{"compound": "amorphous In-Ga-Zn oxide (In:Ga:Zn = 1:2:1)", "system": "metal with a share of the trapped electrons at an O vacancy holding one H (charge -1; with two electrons trapped on metals)", "method": "r²SCAN", "remark": "such values missed their lab check, which had only other elements; a learned potential made the glass; some sites may ionize in a larger cell; some sites aren't minima in HSE06; some sites include a lasting rearrangement of the glass; most sites are probably less stable than at charge +1", "average absolute ¹¹⁵In quadrupole coupling constant C_Q for the 3 sites where In is bonded to 5 O [MHz]": 153}
{"compound": "amorphous In-Ga-Zn-O (In:Ga:Zn = 3:1:1)", "system": "metal with a share of the trapped electrons at interstitial H (charge -1; with two electrons trapped on metals)", "method": "HSE06 on r²SCAN geometries", "remark": "such values missed their lab check, which had only other elements; a learned potential made the glass; most sites may ionize in a larger cell; some sites aren't minima in HSE06; most sites include a lasting rearrangement of the glass; most sites are probably less stable than at charge +1", "¹¹⁵In NMR quadrupolar coupling magnitude abs(C_Q), averaged over 38 In sites [MHz]": 290, "magnitude of the ¹¹⁵In NQCC C_Q, lowest of 38 In-occupied sites [MHz]": 116, "upper end of the range of ¹¹⁵In C_Q magnitudes at 38 indium sites [MHz]": 476, "site-to-site variation in the absolute ¹¹⁵In quadrupole coupling constant C_Q (1σ, 38 indium sites) [MHz]": 101, "average absolute ¹¹⁵In quadrupole coupling constant C_Q for the 13 sites where In is bonded to 3 O [MHz]": 334, "average absolute ¹¹⁵In quadrupole coupling constant C_Q for the 16 sites where In is bonded to 4 O [MHz]": 305}